HSE06 predicts that Si on Hf's site next to Y on Hf's site in HfO2 (Pca21) has a spin magnetic moment in the 0 charge state of 1 Bohr magnetons, a spin magnetic moment in the -1 charge state of 0 Bohr magnetons and a spin magnetic moment in the -3 charge state of 0 Bohr magnetons.
r²SCAN+U predicts that a neutral Ni vacancy in T′-La₄Ni₃O₈ (Wyckoff position 4e at (0, 0, 0.12), Ni-rich limit) has a ΔEf of -0.06 eV.
HSE06 predicts that a H interstitial in monoclinic MgWO₄ (remark: further charges may be stable) has a (+/0) donor level above the valence band of 4.08 eV and a (+/0) donor level below the conduction band of 0.77 eV.
r²SCAN with HSE06 band edges predicts that F on O's site in Zr3SiO8 (I-42m) (site 8i at 0.19 0.19 0.16) (remark: further charges may be stable) has a PL FWHM (300 K, hole capture, initial charge 0) of 0.63 eV.
HSE06 predicts that a random alloy of Be0.375Zn0.625SiN2 (Pna21) has a separation between the VBM and the conduction-band edge close to wave vector (0, 0.35, 0) of 6.49 eV.
HSE06 predicts that InTeF (P2₁/m) has a calculated monolayer band gap of 2.29 eV.
r²SCAN with HSE06 band edges predicts that Mg on Ga's site in Ga3AlP4 (P-43m) (in the growth that favours it most) has a formation energy (EF = Eg/2) of 0.50 eV.
HSE06 gives a Zn-on-In substitution adjacent to a N-on-O substitution in bixbyite In₂O₃ a (+/-) transition level above the valence band of 2.23 eV and a (+/-) transition level below the conduction band of 0.37 eV.